Q: What does r2SCAN meta-GGA give for a native N interstitial (N$_{\mathrm{i}}$) in gallium mononitride (defect charge of +3) (remark: such values missed their lab check, which had only other elements)?
A: The initial-state Ga 2p binding-energy shift from the perfect crystal (one atom 2.3 Å from the defect's centre) is 1.85 eV, the initial-state Ga 2p binding-energy shift from the perfect crystal (mean over 2 atoms 2.5 Å from the defect's centre) is 2.13 eV, the initial-state Ga 2p binding-energy shift from the perfect crystal (mean over 2 atoms 3.0 Å from the defect's centre) is 1.02 eV, the initial-state Ga 2p binding-energy shift from the perfect crystal (one atom 3.2 Å from the defect's centre) is 1.87 eV and the initial-state Ga 2p binding-energy shift from the perfect crystal (one atom 3.3 Å from the defect's centre) is 1.05 eV.